Simulation summary

When TiZrAs (space group I4/mmm) is calculated with r²SCAN+D3(BJ)-ATM, the density of states within about 0.4 eV of the Fermi level is 0.557 states/eV per atom.